15R-SiC: calculated and measured properties

Formation energy
- calculated, MACE-MPA-0 (machine-learned potential): -0.276 eV/atom
- calculated, PET-MAD-S 1.6+D3(BJ) (machine-learned potential): -0.363 eV/atom
- calculated, PBE+D3(BJ): -0.33 eV/atom
- calculated, PBE: -0.272 eV/atom
- calculated, PBEsol: -0.274 eV/atom
- calculated, LDA: -0.281 eV/atom
- calculated, r²SCAN+D3(BJ): -0.384 eV/atom
- calculated, PET-OMat-S (machine-learned potential): -0.263 eV/atom
- calculated, RPBE: -0.273 eV/atom
- calculated, PBE+D4: -0.329 eV/atom
- calculated, r2SCAN: -0.299 eV/atom
- calculated, SevenNet-0 (machine-learned potential): -0.28 eV/atom
- calculated, PET-OMAD-S (machine-learned potential): -0.272 eV/atom
- calculated, SevenNet-0+D3(BJ) (machine-learned potential): -0.328 eV/atom
- lab: -65.6 kJ/mol, or -0.34 eV/atom (formation enthalpy, 15R, 298 K)